Sc₆Ru₇Ga₁₆ (Fm3̄m) by DFT (r2SCAN) (remark: has imaginary modes) → most imaginary phonon frequency -14 cm-1, highest phonon frequency 281 cm-1
YBiSe₃ (R3m) by r2SCAN+rVV10 and r2SCAN (remark: signs depend on the cell's orientation) → piezoelectric strain coefficient (d15) 10.5 pC/N, piezoelectric strain coefficient (d22) 9.0 pC/N, piezoelectric strain coefficient (d31) 1.9 pC/N, piezoelectric strain coefficient (d33) 12.5 pC/N
In₃AsSe₃ (Pmn2₁), p-type transport by HSE06 with spin–orbit coupling → Seebeck coefficient at 300 K (doping 1e+18 per cm³) 549 μV/K, Seebeck coefficient at 300 K (doping 1e+19 per cm³) 351 μV/K, Seebeck coefficient at 300 K (doping 1e+20 per cm³) 160 μV/K, Seebeck coefficient at 300 K (doping 1e+21 per cm³) 31 μV/K
Ba2Al2O5 (Imma), electrons by HSE06 with spin–orbit coupling → highest power factor over relaxation time (300 K) 2.8 ×10¹⁰ W/(m K² s), highest power factor over relaxation time (600 K) 7.4 ×10¹⁰ W/(m K² s), highest power factor over relaxation time (900 K) 13 ×10¹⁰ W/(m K² s)
Ho₂RhSi₃ (P6₃/mmc) by DFT (r2SCAN) → plasma energy (a) 2.8 eV, plasma energy (c) 3.0 eV
SrSe₂ (I4/mcm) by r2SCAN+rVV10 → vibrational free energy (50 K) 22 meV/atom, vibrational free energy (100 K) 17 meV/atom, vibrational free energy (200 K) -8 meV/atom, vibrational free energy (298 K) -45 meV/atom, vibrational free energy (600 K) -201 meV/atom, vibrational free energy (1000 K) -468 meV/atom
ZrIrSi (Pnma) by DFT (r2SCAN) → resistivity rise at 300 K 0.37 % per K, resistivity at 77 K 16 μΩ cm, resistivity of 8nm wire along best of three axes at 300 K 88 μΩ cm, current weighted mean free path at 300 K 2.0 nm, Drude lifetime at 300 K 5.9 fs, electronic thermal conductivity by Wiedemann Franz at 300 K 7.5 W/(m K)
Er(OH)₂Cl (P2₁/m), conduction-band electrons by hybrid DFT (HSE06) → Seebeck coefficient at 300 K (doping 1e+18 per cm³) -489 μV/K, Seebeck coefficient at 300 K (doping 1e+19 per cm³) -294 μV/K, Seebeck coefficient at 300 K (doping 1e+20 per cm³) -122 μV/K, Seebeck coefficient at 300 K (doping 1e+21 per cm³) -39 μV/K